Computed values

At the rev-vdW-DF2 level, Re_4/ML-MoTe₂ (ML = monolayer) (most stable configuration found, no reaction with the surface) (remark: the same calculation in r2SCAN+rVV10 missed its lab check; an atom lies within the surface; includes the cost of raising sunken adatoms to the surface; rests on an intact structure that is metastable against reacting with the surface) shows a binding energy per atom against isolated adatoms (positive if bound) of -0.39 eV and an energy to detach one atom as an isolated adatom of 1.10 eV. According to r2SCAN+rVV10, a 3-atom Co cluster on TiN(111), with a full layer of O in the places of the next N, and H on one O in three (lowest form found, unreacted with the surface) (remark: this method missed its lab check; rests on an intact structure that is metastable against reacting with the surface; an idealized termination) has a binding energy per atom against isolated adatoms (positive if bound) of 0.68 eV, an energy to detach one atom as an isolated adatom of 1.27 eV and a binding energy per atom against free atoms (positive if bound) of 2.46 eV. According to rev-vdW-DF2, a cluster of 3 Nb atoms on Si(111) with each top Si atom bonded to one CH₃ (most stable configuration found, no reaction with the surface) (remark: the same calculation in r2SCAN+rVV10 missed its lab check; an atom lies within the surface; includes the cost of raising sunken adatoms to the surface; rests on an intact structure that is metastable against reacting with the surface) has a binding energy per atom against isolated adatoms (positive if bound) of 0.24 eV and an energy to detach one atom as an isolated adatom of 1.70 eV. At the DFT (PBEsol) level, Sb_6/ML-MoSe₂ (ML = monolayer) (most stable configuration found, no reaction with the surface) (remark: the same calculation in r2SCAN+rVV10 missed its lab check) shows a binding energy per atom against isolated adatoms (positive if bound) of 2.33 eV, an energy to detach one atom as an isolated adatom of 2.84 eV, a binding energy per atom against free atoms (positive if bound) of 2.66 eV, an energy to split into adsorbed clusters of 4 and 2 atoms of 1.47 eV and an energy to split into adsorbed clusters of 3 and 3 atoms of 2.74 eV.